Computed values

Compound; Space group; System; Functional; Remark; Result
(110) C5 Si3 surface; P-43m, No. 215; -; band alignment in G0W0 (on r2SCAN's bands); a learned potential puts a cut that couldn't be used 0.32 J/m² lower; "IP (G0W0, most stable surface) 7.39 eV; E_vac − E_CBM (G_0W_0) 4.81 eV"
(010) B9 Mn8 Si2 V1 surface; Cmcm, No. 63; -; r²SCAN; -; surface energy 2.50 J/m²
Te5 Tl1 Zr4; P63/mmc, No. 194; -; r2SCAN+rVV10; -; "shear modulus 42 GPa; E-modulus 105 GPa"
Al3 Cu1 O6; Pna21, No. 33; neutral point defect V_O; r²SCAN; -; total magnetic moment change ΔM upon vacancy formation 2 μB